| crystal | space group | case | theory | result |
|---|---|---|---|---|
| La2O2(O2) | C2/m, no. 12 | bromine in an interstitial position (Br_{i}) | the study of a defect (r2SCAN, against HSE06's band edges) | formation energy of the defect with the Fermi level at mid-gap, under growth conditions that favour it 4.04 eV; formation energy of the interstitial with the Fermi level at midgap, referenced to the pure element 2.96 eV |
| ordered Mg0.75Cd0.25S | P-43m, no. 215 | substitutional sodium impurity at the magnesium site (Na_{Mg}) | the study of a defect (r2SCAN, against HSE06's band edges, with one trapped carrier's self-interaction removed) | formation energy of the defect with the Fermi level at mid-gap, under growth conditions that favour it 0.59 eV |
| kesterite Cu2ZnGeTe4 | - | oxygen in an interstitial position (O_{i}) | the study of a defect (r2SCAN, against HSE06's band edges) | formation energy of the defect with the Fermi level at mid-gap, under growth conditions that favour it 1.93 eV; formation energy of the interstitial with the Fermi level at midgap, referenced to the pure element -0.75 eV |
| orthorhombic Al2Mo3O12 | - | substitutional magnesium impurity at the aluminum site (Mg_{Al}) | the study of a defect (r2SCAN, against HSE06's band edges) | formation energy of the defect with the Fermi level at mid-gap, under growth conditions that favour it 0.62 eV |
| monoclinic ZrO2 | - | substitutional titanium impurity at the zirconium site (Ti_{Zr}) | the study of a defect (r2SCAN, against HSE06's band edges) | formation energy of the defect with the Fermi level at mid-gap, under growth conditions that favour it 0.60 eV |
| Ag2CuPTe4 | I-4 | interstitial Li | the study of a defect (r2SCAN+rVV10, against HSE06's band edges) | formation energy of the defect with the Fermi level at mid-gap, under growth conditions that favour it 0.60 eV; formation energy of the interstitial with the Fermi level at midgap, referenced to the pure element -1.16 eV |
| Ag2ZnGeTe4 | I-4 | V on Ge's site | the study of a defect (r2SCAN+rVV10, against HSE06's band edges) | formation energy of the defect with the Fermi level at mid-gap, under growth conditions that favour it 1.15 eV |
| stannite Cu2ZnSnS4 | - | silicon in an interstitial position (Si_{i}) | the study of a defect (r2SCAN, against HSE06's band edges) | formation energy of the defect with the Fermi level at mid-gap, under growth conditions that favour it 3.96 eV; formation energy of the interstitial with the Fermi level at midgap, referenced to the pure element 3.00 eV |
| AlSiCN | P3m1, no. 156 | substitutional magnesium impurity at the aluminum site (Mg_{Al}) | the study of a defect (r2SCAN, against HSE06's band edges, with one trapped carrier's self-interaction removed) | formation energy of the defect with the Fermi level at mid-gap, under growth conditions that favour it 0.27 eV |
| ordered In0.5Ga0.5N | I-42d, no. 122 | substitutional magnesium impurity at the gallium site (Mg_{Ga}) | the study of a defect (r2SCAN, against HSE06's band edges) | formation energy of the defect with the Fermi level at mid-gap, under growth conditions that favour it 1.25 eV |
| AgAsS | Pnma, no. 62 | hydrogen in an interstitial position (H_{i}) | the study of a defect (r2SCAN, against HSE06's band edges) | formation energy of the defect with the Fermi level at mid-gap, under growth conditions that favour it 1.45 eV |
| hatchite (TlAgPbAs2S5) | - | substitutional nitrogen impurity at the sulfur site (N_{S}) | the study of a defect (r2SCAN+rVV10, against HSE06's band edges) | formation energy of the defect with the Fermi level at mid-gap, under growth conditions that favour it 2.61 eV |
| monoclinic Ga2Se3 | - | substitutional zinc impurity at the gallium site (Zn_{Ga}) | the study of a defect (r2SCAN, against HSE06's band edges, with one trapped carrier's self-interaction removed) | formation energy of the defect with the Fermi level at mid-gap, under growth conditions that favour it 0.26 eV; formation energy of the defect on its preferred site (Fermi level at midgap, most favourable chemical potentials) 0.26 eV |
| ordered MgSe0.5S0.5 | P-4m2, no. 115 | magnesium self-interstitial (Mg_{i}) | the study of a defect (r2SCAN, against HSE06's band edges, with one trapped carrier's self-interaction removed) | formation energy of the defect with the Fermi level at mid-gap, under growth conditions that favour it 0.21 eV; formation energy of the interstitial with the Fermi level at midgap, referenced to the pure element 0.21 eV |
| N3SO2F | Cc, no. 9 | substitutional arsenic impurity at the sulfur site (As_{S}) | the study of a defect (r2SCAN+rVV10, against HSE06's band edges) | formation energy of the defect with the Fermi level at mid-gap, under growth conditions that favour it 3.11 eV |
| Ag2GeS3 | Cmc21 | Ti on Ge's site | the study of a defect (r2SCAN, against HSE06's band edges) | formation energy of the defect with the Fermi level at mid-gap, under growth conditions that favour it 0.39 eV; formation energy of the defect on its preferred site (Fermi level at midgap, most favourable chemical potentials) 0.39 eV |
| ZnTe | P6422 | Pb on Te's site | the study of a defect (r2SCAN+rVV10, against HSE06's band edges) | formation energy of the defect with the Fermi level at mid-gap, under growth conditions that favour it 2.08 eV |
| CdIn2GeN4 | I-42m | In on Cd's site | the study of a defect (r2SCAN, against HSE06's band edges) | formation energy of the defect with the Fermi level at mid-gap, under growth conditions that favour it -1.46 eV |
| ordered In0.5Al0.5P | P-4m2, no. 115 | oxygen in an interstitial position (O_{i}) | the study of a defect (r2SCAN, against HSE06's band edges) | formation energy of the defect with the Fermi level at mid-gap, under growth conditions that favour it 2.23 eV; formation energy of the interstitial with the Fermi level at midgap, referenced to the pure element -2.29 eV |
| AgCuHgGeTe4 | I-4, no. 82 | sodium in an interstitial position (Na_{i}) | the study of a defect (r2SCAN, against HSE06's band edges) | formation energy of the defect with the Fermi level at mid-gap, under growth conditions that favour it 0.71 eV; formation energy of the interstitial with the Fermi level at midgap, referenced to the pure element -1.14 eV |
| pyrochlore Sc2Si2O7 | Fd-3m, no. 227 | sodium in an interstitial position (Na_{i}) | the study of a defect (r2SCAN, against HSE06's band edges, with one trapped carrier's self-interaction removed) | formation energy of the defect with the Fermi level at mid-gap, under growth conditions that favour it 4.22 eV; formation energy of the interstitial with the Fermi level at midgap, referenced to the pure element 2.70 eV |
| MgHg2Te3 | Cc, no. 9 | nitrogen in an interstitial position (N_{i}) | the study of a defect (r2SCAN+rVV10, against HSE06's band edges) | formation energy of the defect with the Fermi level at mid-gap, under growth conditions that favour it 3.42 eV; formation energy of the interstitial with the Fermi level at midgap, referenced to the pure element 2.39 eV |
| Lu3Ga5O12 | Ia-3d | interstitial Cu | the study of a defect (r2SCAN, against HSE06's band edges) | formation energy of the defect with the Fermi level at mid-gap, under growth conditions that favour it 3.19 eV; E_f(Cu_i) at E_F = E_VBM + E_g/2 with μ_Cu at its elemental value 3.19 eV |
| Ag2CdSiSe3S | Cm, no. 8 | cadmium antisite on the silicon site (Cd_{Si}) | the study of a defect (r2SCAN+rVV10, against HSE06's band edges) | formation energy of the defect with the Fermi level at mid-gap, under growth conditions that favour it 1.43 eV |